Simulation summary

Calculations on cubic ordered Mg₀.₇₅Cd₀.₂₅Te in P-43m, No. 215 (uniaxial strain ∥ [111]: -1%) with DFT-r2SCAN yield a volume of 34 Å³/atom.
Calculations on chalcopyrite CuGaTe2 in I-42d with DFT-PBEsol yield a volume of 27 Å³/atom.